Calculated properties

crystal	symmetry	functional	average volume per atom [Å³/atom]
PbSrBiSbO6	F-43m	hybrid DFT (HSE06)	15.2